DFT results

According to r2SCAN, Sr3Rh4Sb4 (Immm) has a reflectivity for light of wavelength 450 nm of 44 %, a reflectivity for light of wavelength 550 nm of 47 %, a reflectivity for light of wavelength 633 nm of 52 % and a reflectivity for light of wavelength 650 nm of 53 %.
According to r2SCAN, AgAuGa (P-6m2) has a reflectivity for light of wavelength 450 nm of 71 %, a reflectivity for light of wavelength 550 nm of 73 %, a reflectivity for light of wavelength 633 nm of 73 % and a reflectivity for light of wavelength 650 nm of 73 %.
According to r2SCAN, NbNi6Al (P4/mmm) has a reflectivity for light of wavelength 450 nm of 62 %, a reflectivity for light of wavelength 550 nm of 61 %, a reflectivity for light of wavelength 633 nm of 67 % and a reflectivity for light of wavelength 650 nm of 68 %.
At the r2SCAN level, nickel arsenide sulfide (P213) shows a reflectivity for light of wavelength 450 nm of 48 %, a reflectivity for light of wavelength 550 nm of 42 %, a reflectivity for light of wavelength 633 nm of 44 % and a reflectivity for light of wavelength 650 nm of 45 %.
According to r2SCAN+rVV10, Sc3SbTe2 (Immm) has a reflectivity for light of wavelength 450 nm of 32 %, a reflectivity for light of wavelength 550 nm of 29 %, a reflectivity for light of wavelength 633 nm of 28 % and a reflectivity for light of wavelength 650 nm of 28 %.
At the r2SCAN level, ScNiZnAl (F-43m) shows a reflectivity for light of wavelength 450 nm of 39 %, a reflectivity for light of wavelength 550 nm of 42 %, a reflectivity for light of wavelength 633 nm of 52 % and a reflectivity for light of wavelength 650 nm of 54 %.
At the r2SCAN level, Ca7Pd2Ag2 (Imm2) shows a reflectivity for light of wavelength 450 nm of 52 %, a reflectivity for light of wavelength 550 nm of 65 %, a reflectivity for light of wavelength 633 nm of 71 % and a reflectivity for light of wavelength 650 nm of 73 %.
At the r2SCAN+rVV10 level, SrAuBi2 (Cmcm) shows a reflectivity for light of wavelength 450 nm of 51 %, a reflectivity for light of wavelength 550 nm of 52 %, a reflectivity for light of wavelength 633 nm of 51 % and a reflectivity for light of wavelength 650 nm of 51 %.
According to r2SCAN, Nb2NiGa3 (P63/mmc) has a reflectivity for light of wavelength 450 nm of 49 %, a reflectivity for light of wavelength 550 nm of 54 %, a reflectivity for light of wavelength 633 nm of 53 % and a reflectivity for light of wavelength 650 nm of 52 %.
At the r2SCAN level, Y2RuAl3 (P63/mmc) shows a reflectivity for light of wavelength 450 nm of 49 %, a reflectivity for light of wavelength 550 nm of 55 %, a reflectivity for light of wavelength 633 nm of 54 % and a reflectivity for light of wavelength 650 nm of 54 %.
According to r2SCAN, YScCS (R3m) has a reflectivity for light of wavelength 450 nm of 31 %, a reflectivity for light of wavelength 550 nm of 36 %, a reflectivity for light of wavelength 633 nm of 35 % and a reflectivity for light of wavelength 650 nm of 35 %.
At the r2SCAN level, CaYCuSi3 (Fmmm) shows a reflectivity for light of wavelength 450 nm of 41 %, a reflectivity for light of wavelength 550 nm of 46 %, a reflectivity for light of wavelength 633 nm of 47 % and a reflectivity for light of wavelength 650 nm of 48 %.